[SCAN] Al4Zr2C5 in R-3m, Bi substituting for Zr, 1 in 6 (remark: doubtful: it includes the strain energy of another functional's geometry): substitution energy = 7.6 eV
[r²SCAN+D3(BJ)] RbHS in R3m, (11-20) surface, 10.3 Å film: ionization energy = 4.9 eV
[DFT-r2SCAN] Y2TaPd9 in P4/mmm, neutral Y vacancy, 24-atom cell, from the pure elements: formation energy = 5.2 eV
[DFT-r2SCAN] tetragonal ordered Sn0.25Ge0.5Si0.25S2 in P-4 (remark: doubtful): hole mass (harmonic mean over directions) = 1.520 m_e
[DFT-HSE06] tetragonal SrRuSi3 in I4mm, neutral Si vacancy (4-fold site), 25-atom cell: density of states within about 0.4 eV of the Fermi level = 0.417 states/eV per atom
[DFT-PBEsol] Zr2Ru3NiSi3 in Amm2: elastic Debye temperature = 411.1 K
[DFT-HSE06] Ru5Pt in P-6m2, (11-20) surface, 6.8 Å film: calculated band gap = 0.0 eV
[DFT-r2SCAN] rhombohedral W6Ag in R-3, (10-10) face, 10.3 Å film: surface energy = 2.8 J/m2